First-principles data

NbN (Fm-3m), in tension along [211], other stresses relaxed by r²SCAN (remark: in r2SCAN the structure is unstable, or nearly so, even before it's strained) → distance between the Nb-N neighbours that the load stretches most (at 12.5% tensile strain) 2.298 Å, distance between the Nb-N neighbours that the load stretches most (at 15% tensile strain) 2.329 Å, distance between the Nb-N neighbours that the load stretches most (at 17.5% tensile strain) 2.368 Å, distance between the Nb-N neighbours that the load stretches most (at 20% tensile strain) 2.413 Å, distance between the Nb-N neighbours that the load stretches most (at 22.5% tensile strain) 2.465 Å, distance between the Nb-N neighbours that the load stretches most (at 25% tensile strain) 2.524 Å